DFT results

* HfVSn2S8 (P3m1, No. 156), biaxially strained by -0.5% in the (0001) plane: MVS near-Fermi-level density of states (DOS, window half-width ≈ 0.4 eV) 0.232 states/eV per atom, spin polarization P close to the Fermi level 84.15 %, largest local spin magnetic moment μ_spin 1.250 μB
* Cu2Bi2O7 (C2/m): vdW-DF-cx near-Fermi-level density of states (DOS, window half-width ≈ 0.4 eV) 0.464 states/eV per atom
* Mo4Mn5CrCo2 (C2/m, No. 12): PBEsol near-Fermi-level density of states (DOS, window half-width ≈ 0.4 eV) 1.139 states/eV per atom, modulus of rigidity (Hill average) 144.6 GPa, Young's modulus (Voigt–Reuss–Hill average) 374.2 GPa, VRH Poisson's ratio 0.293, longitudinal wave velocity of the polycrystalline aggregate 7.181 km s⁻¹, isotropic aggregate VS 3.882 km s⁻¹
* In2Sn3S3Te3 (R3m), on the lattice of In2Ge3S3Te3: MS1 near-Fermi-level density of states (DOS, window half-width ≈ 0.4 eV) 0.289 states/eV per atom